We ran r2SCAN + spin-orbit coupling on electron carriers in SnS (space group P-1) (remark: The undoped crystal's own electrons and holes change the coefficient by 10 μV/K or more up to 10¹⁸ per cm³ at 900 K, and the second set's often at heavier doping and lower temperature too. Those values hang on the gap, and on giving electrons and holes the same relaxation time. r2SCAN usually makes a gap too narrow. HSE06 gives these bands a gap of 0.99 eV) and found that its Seebeck coefficient at 900 K (doping 1e+18 per cm³) is -425 μV/K, its Seebeck coefficient at 900 K (doping 1e+19 per cm³) is -324 μV/K and its Seebeck coefficient at 900 K (doping 1e+20 per cm³) is -158 μV/K.
When electron carriers in BaPd(IO3)4 (space group P1) is calculated with HSE06 + spin-orbit coupling, the Seebeck coefficient at 900 K (doping 1e+18 per cm³) is -750 μV/K, the Seebeck coefficient at 900 K (doping 1e+19 per cm³) is -552 μV/K, the Seebeck coefficient at 900 K (doping 1e+20 per cm³) is -353 μV/K and the Seebeck coefficient at 900 K (doping 1e+21 per cm³) is -147 μV/K.